r²SCAN+rVV10 gives the reaction O-H* + Zr(NMe2)4 → O-Zr(NMe2)3* + HNMe2 (first ligand exchange) on wurtzite ZnO(10-10) with a hydroxylated surface: terminal OH 3.0 nm⁻², bridging OH 3.0 nm⁻², H2O 3.0 nm⁻² (1.34 nm² surface cell) (remark: this method missed its lab check on barriers; a barrierless path may exist; a higher saddle may lie on the way; a lower path may exist; the saddle covers only a later part of the step; the saddle covers only part of the step) a reverse barrier from the adsorbed products of 0.31 eV.
rev-vdW-DF2//r²SCAN+rVV10 predicts that the etch step (*NH)2(*O)SiF + HF(g) + NH3(g) → (*NH)(*O)SiF2···*NH2 + NH3(g) (HF adding across the Si-N back bond, with NH3 as the proton's relay; NH in place of two of the site's O neighbours) on α-cristobalite SiO2(101) with 4.9 single silanols per nm² (1.63 nm² cell) (remark: r2SCAN+rVV10 missed its lab check on barriers; a higher saddle may lie on the way; the saddle covers only a later part of the step; the saddle covers only part of the step) has a reverse barrier from the adsorbed products of 0.16 eV.
RPBE//r²SCAN+rVV10 predicts that the etch step (*N)3Si(NH2) + HF(g) → (*N)2SiF(NH2) + *NH (HF breaking the Si-N back bond, with a neighbouring group of the surface as the proton's relay) on a-Si3N4 with 4.3 NH2/nm² and 4.3 NH/nm² (at the Si atom initially coordinated to four N atoms at 1.72, 1.75, 1.77 and 1.77 Å, breaking the 1.77 Å bond, 1.16 nm² supercell) (remark: r2SCAN+rVV10 missed its lab check on barriers; a barrierless path may exist; a higher saddle may lie on the way; its edge-sharing tetrahedra may be unusually reactive; one patch of a glass that a learned potential made; one site of one small amorphous model; the saddle covers only a later part of the step; the saddle covers only part of the step; the surface is metastable, as it has a lower form) has a reverse barrier of 2.23 eV.
rev-vdW-DF2//r²SCAN+rVV10 predicts that the etch step *GaCl + HCl(g) → *GaCl-Cl + H (on 1 As), where Cl is shared with Ga (HCl splitting its H-Cl bond; once the site has reacted with 1 HCl) on pristine GaAs(110) (1.35 nm² surface cell) (remark: not checked against measurements; a barrierless path may exist; a higher saddle may lie on the way; a lower path may exist; the molecule first splits at other atoms; the saddle covers only a later part of the step; the saddle covers only part of the step) has a reverse barrier of 0.12 eV.
RPBE//r²SCAN+rVV10 gives the etch step (*Ge)GeF3 + HF(g) + NH3(g) → *GeH + GeF4(g) + NH3(g) (HF breaking the last Ge-Ge back bond, with NH3 as the proton's relay; once the site has reacted with 2 HF) on H-terminated Ge(111) (one H per surface Ge atom) (1.25 nm² surface cell) (remark: r2SCAN+rVV10 missed its lab check on barriers; a higher saddle may lie on the way; a lower path may exist; may include the relief of strain in an etched pit; the saddle covers only a later part of the step; the saddle covers only part of the step) a reverse barrier from the adsorbed products of 0.32 eV.
ωB97M-V//r²SCAN+rVV10 gives the etch step *HfF + HF(g) → *HfF-F + H (on 1 O), where F is shared with Hf (HF splitting its H-F bond; once the site has reacted with 1 HF) on uncovered monoclinic HfO2 (-111) (1.31 nm² surface cell) (remark: not checked against measurements; a higher saddle may lie on the way; the saddle covers only a later part of the step; the saddle covers only part of the step) a reverse barrier of 0.07 eV.
HSE06-D3(BJ)//r²SCAN+rVV10 gives the etch step (*Ge)(*Si)(*SiCl)SiCl + Cl(g) → (*Si)(*SiCl)SiCl2 + *Ge• (Cl• breaking the Si-Ge back bond, from the Si side; Ge in place of one of the site's Si neighbours) on Si(100)-(2×1), with one Cl on each dimer atom (1.18 nm² cell) (remark: this method missed its lab check on barriers; its electronic state is in doubt; other bonds change too; semilocal DFT tends to lower or remove radicals' barriers; the etchant has already bound at the start; the path was followed in a higher electronic state; the saddle covers only part of the step; the saddle may be that of another motion) a reverse barrier of 1.37 eV.